Simulation summary

Crystal & Space group & System & Theory & Remark & Result \\
\hline
monoclinic ZrO2 & P21/c & vanadium (V, which isn't a vacancy) on Zr's site, net spin 1 μB at charge +2 and 0 μB at charge +1 & DD-r²SCAN & the same atoms are lower as another defect; the host itself traps this carrier about as well & (2+/1+) thermodynamic transition level above the valence band edge 0.83 eV; (2+/1+) thermodynamic transition level below the conduction band edge 5.18 eV \\
tetragonal SrTiO$_3$ & I4/mcm & Au$_\text{Ti}$ defect, M$_{tot}$ = 0 μ_B at q = -1, M$_{tot}$ = 1 μ_B at q = -2 & DFT (r2SCAN) & one charge is never the lowest (negative U); depends on the cell's size; may include a distortion of the host itself; from an extrapolated curve; such barriers missed their lab check, and real ones can be far lower & ΔE$_b$ for e⁻ capture (Marcus), initial charge state -1 0.10 eV; Marcus barrier for hole capture in charge state -2 0.21 eV \\
α-cristobalite SiO2(101) with 4.9 NH2 per nm² & - & etch step (*O)2SiF2 + HF(g) + NH3(g) → (*O)SiF3 + *OH + NH3(g) (HF breaking the Si-O back bond, with NH3 as the proton's relay; once the site has reacted with 1 HF), 1.63 nm² cell & HSE06-D3(BJ)//r²SCAN+rVV10 with a CCSD(T) cluster correction & r2SCAN+rVV10 missed its lab check on barriers; the products lie above the transition state; the saddle covers only part of the step; the surface is metastable, as it has a lower form & E(TS) − E(adsorbed reactants) 0.53 eV; transition state energy E$_{TS}$ referenced to the free reactants -0.54 eV \\
m-HfO$_2$ & - & Ta$_\text{Hf}$-Lu$_\text{Hf}$, charge +1, spin 1/2, about C1 symmetry, nucleus: Ta with 7 O at 1.91 to 2.21 Å, part of the defect, 3.71 Å from the atom with the most spin & r²SCAN on HSE06 geometries & transition-metal guests' couplings missed their lab check; the isotropic part lacks core polarization; in a test radical the isotropic part was over 25% off the all-electron value & ¹⁸¹Ta anisotropic hyperfine parameter b (A∥ = a + 2b) 0.09 MHz \\
cubic rocksalt (B1) GaN with lithium and phosphorus substituting 4.17% and 4.17% of the cations, respectively & - & unstressed, disorder represented by a single Ga$_{44}$Li$_2$P$_2$N$_{48}$ quasirandom cell & DFT (LDA) & not checked against measurements & a-axis length 4.185 angstrom \\
a single Zn adatom at a close-packed step of Mo(110) & - & - & transition-state theory on r²SCAN+rVV10 & this method missed its lab check on barriers; the slab's magnetism may be an artefact & hop-over (roll-over) step-descent rate per path at 25 °C 6400 s⁻¹; hop-over (roll-over) step-descent rate per path at 100 °C 340000 s⁻¹; hop-over (roll-over) step-descent rate per path at 250 °C 3.3e+07 s⁻¹; hop-over (roll-over) step-descent rate per path at 400 °C 4.1e+08 s⁻¹ \\
cubic Y2O3 & Ia-3 & Ge on Y's site next to Si on Y's site, in its lowest form at each charge & DD-r²SCAN & not checked against measurements & lowest principal elastic dipole moment at charge +2 and E$_F$ = E$_v$ (positive sign: defect expands the lattice) -30.1 eV; middle principal elastic dipole moment at charge +2, Fermi level at VBM (sign convention: positive expands the crystal) -24.3 eV; highest principal component of the elastic dipole tensor, P$_{max}$ (charge state +2, Fermi level at the valence band maximum, positive for expansion of the host) -14.8 eV \\
initially bare β-Si3N4(10-10), then modified (added HF: 0.8 per nm²) & - & recoil ejection of NH from the surface, kick along the outward normal to the group NH as a whole, which has 2 N-Si bonds to the surface and whose N lies 2.06 Å below the highest atom, 1.32 nm² cell at 0 K, one trajectory after a recoil of 9.198 eV & r²SCAN molecular dynamics & - & force pulling the NH fragment back toward the surface at 91.62 fs -0.01 eV/Å \\
N on O's site near the interface of amorphous Al2O3 on amorphous InGaZnO4 & - & 0.4 Å into the amorphous Al2O3 from interface 2, at a site bonded to 2 Al + 2 In & DFT (r2SCAN) & one site in one model; includes a wider rearrangement of the stack; not converged with the cell's size; an unsure charge correction; the same calculation in HSE06 missed its lab check & effective U for charge state +4 0.77 eV; effective U for charge state +3 -0.44 eV \\
HfZrO$_4$ & Pc & W$_\text{Hf}$-La$_\text{Zr}$, polar orthorhombic phase, Hf and Zr in alternate (001) planes, charge -1, spin 1, about C1 symmetry, nucleus: Hf with 7 O at 2.05 to 2.24 Å, 3.5 Å from the atom with the most spin & r²SCAN on HSE06 geometries & hardly checked against measurements for such a metal; the isotropic part lacks core polarization & ¹⁷⁷Hf Fermi contact hyperfine interaction 5.41 MHz; ¹⁷⁷Hf anisotropic hyperfine parameter b (A∥ = a + 2b) 0.30 MHz \\
SrF2(111) & - & reaction Sr(NH2)* + F* + NH3(g) → Sr(NH2)2* + HF(g) at a top Sr atom (originally bonded to 7 F), 1.29 nm² cell & HSE06-D3(BJ)//r²SCAN+rVV10 & not checked against measurements & reaction energy of the ligand's uptake 1.91 eV \\
diamond cubic Si & Fd-3m & Sb$_\text{Si}$-C$_\text{Si}$, M$_{tot}$ = 0 μ_B at q = +1, M$_{tot}$ = 1 μ_B at q = 0 & HISS & the pair isn't bound at some charges & ΔQ in the one-dimensional configuration coordinate diagram (+1/0) 2.53 amu^½ Å; max. atomic displacement, +1/0 0.40 angstrom \\
β2 phase of the otherwise clean GaAs(001)-(2×4) surface & - & reaction AsH3(g) + CH3* → AsH2* + CH4(g) (exchange with a surface group; the molecule's H atom bonds to the surface group's C atom, and the rest of the molecule stays on the surface) at a surface Ga atom at the trench's edge, H on an adjacent As, 2.55 nm² surface cell & ωB97M-V//r²SCAN+rVV10 & not checked against measurements & energy of reaction between isolated reactants and isolated products -0.32 eV; energy of the separated products relative to the separated reactants, at the best site found -0.90 eV; reaction energy from separated reactants to adsorbed products, before desorption -0.60 eV \\
amorphous In-Ga-Zn oxide (In:Ga:Zn = 2:3:1) & - & O atom (bonded to 1 In and 2 Ga; 2.77 Å from the defect) at an O vacancy with one H 6.0 Å away (charge -1; as H on metal; the missing O was bonded to 1 In and 2 Ga; the metals nearest to the vacant site are In at 2.0 Å, Zn at 2.3 Å, Ga at 2.5 Å, Ga at 3.0 Å and In at 3.1 Å) & HSE06 on r²SCAN geometries & such values missed their lab check; a learned potential made the glass; it may ionize in a larger cell; metals trap two of the electrons, and in HSE06 such forms are almost never as stable as charge +1 & ¹⁷O QCC (C_Q) 5.28 MHz \\
hexagonal La2O3 & P-3m1 & F on O's site next to Sr on La's site, charge +1, spin 1/2, on the O site with 6 La at a mean 2.73 Å, about C1 symmetry, nucleus: La with 7 O at 2.31 to 2.81 Å, 2.81 Å from the atom with the most spin & hybrid DFT (HSE06) & a lower, rearranged state exists; the isotropic part lacks core polarization & smallest-magnitude principal value of the ¹³⁹La hyperfine tensor -10.1 MHz; intermediate-magnitude principal value of the ¹³⁹La hyperfine tensor -26.1 MHz; largest-magnitude principal value of the ¹³⁹La hyperfine tensor -26.8 MHz \\
glassy Ga$_2$O$_3$ & - & Ga atom (bonded to 5 O; to 4 O without the defect; 2.87 Å from the defect) at an O vacancy holding two H (charge +2; as one H on metal and a hydroxyl; the missing O was bonded to 3 Ga; nearest metals Ga at 1.8 Å, Ga at 1.8 Å, Ga at 2.3 Å, Ga at 2.9 Å and Ga at 3.3 Å) & DFT (r2SCAN) & such values missed their lab check; a learned potential made the glass & ⁷¹Ga quadrupole coupling constant (C_Q) 10.1 MHz; electric field gradient asymmetry parameter 0.43 \\